First-principles data

formula  system  functional  average nearest-neighbor distance ⟨d<sub>NN</sub>⟩ [Å]  slab thickness between the outermost nuclei [Å]  shortest interatomic distance d<sub>min</sub> [Å]
face-centered cubic Li  (001) face, 10.8 Å thick layer  DFT (PBEsol)  3.047  8.669  3.042